Crystal & Symmetry & Case & Functional & Remark & Density of states within about 0.2 eV of the Fermi energy [states/eV per atom] \\
\hline
Ni3Sr2 & Immm & (100) surface plane, 4.2 Å thick film & BLYP & - & 1.974 \\
GaZn3Ca & I4mm & (100) surface plane, 4.2 Å thick film & r2SCAN+rVV10 & - & 0.583 \\
ordered W0.75Mo0.25N & Pmn21 & (110) surface plane, 8.1 Å thick film & HISS & - & 0.344 \\
BaSrCu2Si2 & P-3m1 & - & r2SCAN & - & 0.654 \\
V2RhC & P63/mmc & (11-20) surface, 7.1 Å film & HSE06 & - & 0.522 \\
GaRu4Sc5 & P4/mmm & - & PBEsol & - & 0.675 \\
Ga2Ni5Si & I4/mmm & - & r2SCAN+rVV10 & - & 0.461 \\
Ni2Hf2Mg & P4/mbm & (100) surface plane, 14.4 Å thick film & rMS-RPBEl & - & 0.754 \\
D019 SnTi3 & - & (10-10) surface plane, 5.1 Å thick film & r2SCAN & - & 1.749 \\
AlV4MgC2 & P-6m2 & (11-20) surface plane, 4.4 Å thick film & HSE06 & - & 0.426 \\
Mo3ZrC2N2 & C2/m & (010) surface plane, 5.9 Å thick film & r2SCAN+SOC & - & 0.548 \\
Sc2NO & C2/c & (001) surface plane, 11.1 Å thick film & PBEsol & doubtful: the cell isn't fully relaxed & 0.276 \\